[RPBE at r2SCAN's lattice] rutile germanium dioxide, nitrogen–gallium complex (NO–GaGe), charge state +4, C1 symmetry: average N–O bond length over 2 bonds to the defect N = 1.279 angstrom
[RPBE at r2SCAN's lattice] rutile tin dioxide (#136), zinc–nitrogen complex (ZnSn–NO), charge state +3, C1 symmetry: average N–O bond length over 2 bonds to the defect N = 1.278 angstrom
[RPBE at r2SCAN's lattice] HfZrO4 (Pc), N on O's site next to Sc on Hf's site, polar orthorhombic phase, Hf and Zr in alternate (001) planes, charge +3, at a 3-fold site of O, C1 symmetry: average N–O bond length over 2 bonds to the defect N = 1.371 angstrom